## BiSr2I (R-3m)
PBEsol results
remark: without LO-TO splitting
highest-frequency Γ mode without LO–TO splitting: 131 cm⁻¹

## NbRhAl5 (P4/mmm)
PET-OMAD-S (machine-learned potential) results
remark: without LO-TO splitting
highest-frequency Γ mode without LO–TO splitting: 361 cm⁻¹

## Mn2Fe5Zn (I4/mmm)
r2SCAN results
remark: doubtful: it relaxed to a cell whose proportions differ from the given one's by over 8%; without LO-TO splitting
highest-frequency Γ mode without LO–TO splitting: 297 cm⁻¹

## NaHTe (P4/nmm)
BEEF-vdW results
remark: doubtful: it relaxed to a cell whose proportions differ from the given one's by over 8%; without LO-TO splitting
highest-frequency Γ mode without LO–TO splitting: 2053 cm⁻¹

## IrOs2 (C2/m)
PET-OMat-S (machine-learned potential) results
remark: without LO-TO splitting
highest-frequency Γ mode without LO–TO splitting: 179 cm⁻¹

## L10 iron palladium
PBEsol results
remark: without LO-TO splitting
highest-frequency Γ mode without LO–TO splitting: 250 cm⁻¹

## NiZn7Pt (Fmm2)
PBEsol results
remark: without LO-TO splitting
highest-frequency Γ mode without LO–TO splitting: 207 cm⁻¹

## ScTa3B4 (Pmm2)
MACE-MPA-0 (machine-learned potential) results
remark: without LO-TO splitting
highest-frequency Γ mode without LO–TO splitting: 565 cm⁻¹

## Cu5HF4 (R-3m)
PET-MAD-S 1.6 (machine-learned potential) results
remark: without LO-TO splitting
highest-frequency Γ mode without LO–TO splitting: 665 cm⁻¹

## AlCuSiO4 (I-4)
SevenNet-0+D3(BJ) (machine-learned potential) results
remark: without LO-TO splitting
highest-frequency Γ mode without LO–TO splitting: 895 cm⁻¹

## Ni3Nb4 (P6/mmm)
PBEsol results
remark: without LO-TO splitting
highest-frequency Γ mode without LO–TO splitting: 339 cm⁻¹

## Hf2PdZn (Fm-3m)
PBEsol results
remark: without LO-TO splitting
highest-frequency Γ mode without LO–TO splitting: 160 cm⁻¹